* β-Ga$_2$O$_3$(100) slab in vacuum (6 cation layers, bulk space group C2/m), indexed on a 12.2 × 3.0 × 5.8 Å cell, 2×1 cell, with 1 × (O added as a peroxide) on each face per 35 Å² cell: r2SCAN+rVV10 (remark: not checked against measurements) layer-averaged bond length for cation layer 1 (layer 1 outermost, both faces averaged) 1.899 Å, layer-averaged bond length for cation layer 2 (layer 1 outermost, both faces averaged) 1.929 Å, layer-averaged bond length for cation layer 3 (layer 1 outermost, both faces averaged) 1.931 Å
* bare Co(0001), MoOCl4 adsorbed, 0.84 nm² cell: transition-state theory on r2SCAN+rVV10 (remark: the adsorbed molecule has a nearly broken bond) k$_B$ T² d ln k$_{des}$/dT for molecular desorption at 250 °C 4.27 eV, log10 of the attempt frequency for molecular desorption in s⁻¹ at 250 °C 17.1, log10 of the first-order rate constant for molecular desorption in s⁻¹ at 150 °C -33.8, log10 of the first-order rate constant for molecular desorption in s⁻¹ at 250 °C -24.0, log10 of the first-order rate constant for molecular desorption in s⁻¹ at 350 °C -17.4, log10 of the first-order rate constant for molecular desorption in s⁻¹ at 450 °C -12.7